Computed values

According to r²SCAN, orthorhombic As1 Ru5 Sc6 (space group Immm, No. 71) has an interband imaginary permittivity ε″ at 0.5 eV of 82, an interband imaginary permittivity ε″ at 0.75 eV of 60, an interband imaginary permittivity ε″ at 1 eV of 38, an interband imaginary permittivity ε″ at 1.25 eV of 26, an interband imaginary permittivity ε″ at 1.5 eV of 20 and an interband imaginary permittivity ε″ at 2 eV of 14.
According to r²SCAN, hexagonal B2 S1 Ta3 (space group P6_3/mmc, No. 194) has an interband imaginary permittivity ε″ at 0.5 eV of 73, an interband imaginary permittivity ε″ at 0.75 eV of 53, an interband imaginary permittivity ε″ at 1 eV of 32, an interband imaginary permittivity ε″ at 1.25 eV of 20, an interband imaginary permittivity ε″ at 1.5 eV of 18 and an interband imaginary permittivity ε″ at 2 eV of 18.
At the r²SCAN level, tetragonal Au3 Ba2 Pd1 Sn4 (space group P-4m2, No. 115) shows an interband imaginary permittivity ε″ at 0.5 eV of 52, an interband imaginary permittivity ε″ at 0.75 eV of 33, an interband imaginary permittivity ε″ at 1 eV of 25, an interband imaginary permittivity ε″ at 1.25 eV of 25, an interband imaginary permittivity ε″ at 1.5 eV of 17 and an interband imaginary permittivity ε″ at 2 eV of 13.
At the r²SCAN level, hexagonal Co1 Si1 Ti1 (space group P-62m, No. 189) shows an interband imaginary permittivity ε″ at 3 eV of 25 and an interband imaginary permittivity ε″ at 5 eV of 9.9.
At the r²SCAN level, cubic Ga1 Ni1 V6 (space group Pm-3, No. 200) shows an interband imaginary permittivity ε″ at 0.5 eV of 91, an interband imaginary permittivity ε″ at 0.75 eV of 76, an interband imaginary permittivity ε″ at 1 eV of 68, an interband imaginary permittivity ε″ at 1.25 eV of 53, an interband imaginary permittivity ε″ at 1.5 eV of 52 and an interband imaginary permittivity ε″ at 2 eV of 31.
According to r2SCAN+rVV10, orthorhombic La1 Se3 (space group Cmcm, No. 63) has an interband imaginary permittivity ε″ at 0.5 eV of 31, an interband imaginary permittivity ε″ at 0.75 eV of 13, an interband imaginary permittivity ε″ at 1 eV of 5.7, an interband imaginary permittivity ε″ at 1.25 eV of 3.3, an interband imaginary permittivity ε″ at 1.5 eV of 2.2 and an interband imaginary permittivity ε″ at 2 eV of 1.2.
At the r²SCAN level, orthorhombic Al1 Ca3 Mg2 (space group Cmmm, No. 65) shows an interband imaginary permittivity ε″ at 3 eV of 6.6 and an interband imaginary permittivity ε″ at 5 eV of 2.1.
According to r2SCAN+U, cubic Am1 Cl1 Cu6 O8 (space group Fm-3m, No. 225) has an interband imaginary permittivity ε″ at 3 eV of 4.2 and an interband imaginary permittivity ε″ at 5 eV of 2.7.
According to r²SCAN, tetragonal Pt5 Zn4 Zr1 (space group P4/mmm, No. 123) has an interband imaginary permittivity ε″ at 0.5 eV of 70, an interband imaginary permittivity ε″ at 0.75 eV of 34, an interband imaginary permittivity ε″ at 1 eV of 24, an interband imaginary permittivity ε″ at 1.25 eV of 22, an interband imaginary permittivity ε″ at 1.5 eV of 26 and an interband imaginary permittivity ε″ at 2 eV of 18.
According to r²SCAN, orthorhombic Au1 Ra2 (space group Pnnm, No. 58) has an interband imaginary permittivity ε″ at 3 eV of 1.5 and an interband imaginary permittivity ε″ at 5 eV of 3.1.
According to r²SCAN, cubic Ga1 Rh2 Ti1 (space group Fm-3m, No. 225) has an interband imaginary permittivity ε″ at 0.5 eV of 18, an interband imaginary permittivity ε″ at 0.75 eV of 30, an interband imaginary permittivity ε″ at 1 eV of 31, an interband imaginary permittivity ε″ at 1.25 eV of 7.5, an interband imaginary permittivity ε″ at 1.5 eV of 5.3 and an interband imaginary permittivity ε″ at 2 eV of 18.
At the r²SCAN level, tetragonal Ag3 Ca4 Pd1 (space group P4/mmm, No. 123) shows an interband imaginary permittivity ε″ at 3 eV of 3.9 and an interband imaginary permittivity ε″ at 5 eV of 3.3.